Calculated properties

At the r²SCAN+D3 level, rock-salt MgS [#225] shows a second-order elastic constant C$_{33}$ of 162 GPa, a second-order elastic constant C$_{44}$ of 61.5 GPa and a second-order elastic constant C$_{66}$ of 61.5 GPa.